{"compound": "Ti6MnIn2", "space_group": "P-62m", "method": "r2SCAN-L", "electronic density of states near the Fermi level (within about 0.4 eV) [states/eV per atom]": 1.131}
{"compound": "ZrTiSe3Te", "space_group": "P3m1", "system": "neutral Te-on-Ti antisite, 54-atom cell", "method": "rVV10", "electronic density of states near the Fermi level (within about 0.4 eV) [states/eV per atom]": 0.321}
{"compound": "Sc2ZrNi4Si4", "space_group": "Immm, #71", "system": "Ga substitutional on Si (6-fold site), sublattice concentration 1/16", "method": "HSE12s", "electronic density of states near the Fermi level (within about 0.4 eV) [states/eV per atom]": 0.390}
{"compound": "Mo4Ni3", "space_group": "P6/mmm, #191", "method": "BEEF-vdW", "electronic density of states near the Fermi level (within about 0.4 eV) [states/eV per atom]": 1.208, "modulus of rigidity (Hill average) [GPa]": 87.54, "aggregate Young's modulus Y (VRH) [GPa]": 233.6, "elastic stiffness c11 [GPa]": 350.5, "elastic stiffness c12 [GPa]": 223.6, "elastic stiffness c13 [GPa]": 122.8}
{"compound": "InBi4Se7", "space_group": "P-3m1, #164", "method": "r2SCAN+D3(BJ)", "remark": "doubtful: the average over energy may be far from the value at the Fermi level itself, and can even change the other way", "electronic density of states near the Fermi level (within about 0.4 eV) [states/eV per atom]": 0.234}
{"compound": "YAsTe", "space_group": "P4/nmm, #129", "system": "neutral vacant As site, 48-atom host supercell", "method": "DFT (PBEsol)", "electronic density of states near the Fermi level (within about 0.4 eV) [states/eV per atom]": 0.344}
{"compound": "Pt3Ag", "space_group": "I4/mmm, #139", "method": "DFT (LDA)", "electronic density of states near the Fermi level (within about 0.4 eV) [states/eV per atom]": 1.133}
{"compound": "Mg2HfGa5", "space_group": "C2/m", "system": "Sn substituting for Ga (next to 8 Ga and 4 Hf), 1 in 20", "method": "DFT (r2SCAN)", "electronic density of states near the Fermi level (within about 0.4 eV) [states/eV per atom]": 0.351}
{"compound": "Hf5Ge4", "space_group": "P6_3/mcm, #193", "method": "DFT (r2SCAN)", "electronic density of states near the Fermi level (within about 0.4 eV) [states/eV per atom]": 0.418}
{"compound": "Ta4W5", "space_group": "I4/mmm, #139", "method": "DFT (PBEsol)", "electronic density of states near the Fermi level (within about 0.4 eV) [states/eV per atom]": 0.651}
{"compound": "CaMg5Sc4", "space_group": "P4/mmm", "method": "HISS", "electronic density of states near the Fermi level (within about 0.4 eV) [states/eV per atom]": 0.685}
{"compound": "Nb2W3Si3C8", "space_group": "P3m1, #156", "system": "In substitutional on Nb (site 1 of 2), doped with 12.5% indium", "method": "optB86b-vdW", "electronic density of states near the Fermi level (within about 0.4 eV) [states/eV per atom]": 0.447}